Calculated properties

barium silver bismuth selenide BaAgBiSe3 in No. 11 by HSE06 hybrid DFT → calculated band gap Eg 1.54 eV
Cd3Mg3S2Se4 in No. 156 by GGA-PBEsol → single-crystal elastic constant C13 37.87 GPa, single-crystal elastic constant C33 79.49 GPa, single-crystal elastic constant C44 13.42 GPa, Poisson's ratio νH in the Hill approximation 0.366, longitudinal acoustic velocity (polycrystalline average) 4.149 km/s, transverse elastic wave velocity in the polycrystal 1.910 km/s
ordered Ta2Ga0.5In0.5C in No. 187, using the Ta4GaAlC2 cell parameters by HSE06 hybrid DFT → average DOS within approximately ±0.2 eV of the Fermi level 0.303 states/eV per atom
ScAgZnAl in F-43m, +1% biaxial strain in the (001) plane by GGA-PBEsol → average Fermi velocity 7.807 10⁵ m/s, strain-induced change in total energy 0.634 meV per atom, mean in-plane stress (negative in compression) 0.709 GPa
cesium potassium sulfide CsKS in No. 166 by HSE06 hybrid DFT → average electron effective mass 0.36 m_e
ordered LiCaAs0.5P0.5 in No. 115 by r2SCAN+D3(BJ) → calculated band gap Eg 2.11 eV
cadmium manganese selenide Cd3MnSe4 in No. 160 by r2SCAN meta-GGA (remark: not the ground state) → E_f -0.80 eV atom⁻¹
scandium silver oxide ScAgO2 in No. 194 by GGA-PBEsol → frequency of the lowest Γ-point optical mode (negative values denote imaginary frequencies) 42.69 cm⁻¹, mean phonon thermal conductivity κph at a temperature of 300 K 20.81 W/m-K, phonon thermal conductivity perpendicular to the c-axis at room temperature 16.88 W/m-K, κL,c(300 K) 28.66 W/m-K, average lattice thermal conductivity of the isotopically pure crystal at room temperature 20.88 W/m-K
Ti2CN4 in No. 164 by PET-OMAD-S (machine-learned potential) → E_f -0.97 eV atom⁻¹
AuSn2 in Pnnm, +4.5% biaxial strain in the (010) plane, other dimensions held by HSE06 hybrid DFT → calculated band gap Eg 0.00 eV; vs expt.: unstrained AuSn2 (Pbca): band gap 0 eV (a metal, no gap)
LuIn2AuO6 in P-1 by HSE06 hybrid DFT (remark: doubtful) → hole eff. mass (directional harmonic avg.) 1.367 m_e
titanium osmium telluride TiOsTe in No. 216 by HSE06 hybrid DFT → calculated Eg^dir 1.395 eV
In2NiCu intermetallic in No. 123 by r2SCAN meta-GGA → E_f -0.01 eV atom⁻¹
silver manganese lead selenide Ag2MnPbSe4 in No. 121 by r2SCAN-L → total magnetic moment per atom 0.48 μB per atom
yttrium scandium indium nitride YSc2In2N5 in No. 8, +4.5% biaxial strain parallel to (001) by rMS-RPBEl → calculated Eg^dir 1.596 eV
In3Al2N4As in No. 160, -3% biaxial strain parallel to (10-10) by HSE06 hybrid DFT → average DOS within approximately ±0.2 eV of the Fermi level 0.041 states/eV per atom, strain-induced change in total energy 19.92 meV per atom, mean in-plane stress (negative in compression) -6.977 GPa
ordered Ba0.5Sr0.5HfO3 in No. 146 by HSE06 hybrid DFT → density 7.285 g/cc, mean nearest-neighbour distance 2.153 angstrom, a-axis length 5.686 angstrom, lattice constant c 16.55 angstrom, average distance between Sr and its 6 nearest neighbours 2.539 angstrom, average distance between Ba and its 6 nearest neighbours 2.711 angstrom
Fr2AsCl5 in No. 107, +0.75% biaxial strain parallel to (001) by GGA-PBEsol → volume per atom 35.6 Å³ per atom
B4PAsSb2 in Amm2, -1.5% biaxial strain in the (010) plane by B3LYP → calculated Eg^dir 1.836 eV
CrRh intermetallic in No. 51, under an applied pressure of 6 GPa by MS-B86bl → average DOS within approximately ±0.2 eV of the Fermi level 0.975 states/eV per atom, average Fermi velocity 3.640 10⁵ m/s
CGe2 in I41/amd by optPBE-vdW → average DOS within approximately ±0.2 eV of the Fermi level 0.156 states/eV per atom
ordered SnS0.5Te0.5 in No. 31 by HSE06 hybrid DFT → calculated Eg^dir 1.234 eV
potassium thallium indium oxide K2TlInO4 in No. 10 by GGA-PBEsol → Debye temperature derived from elastic moduli 347.3 K
RhNi2Zn3 in P4/mmm by r2SCAN meta-GGA → resistivity ρ at 300 K 6.6 μΩ·cm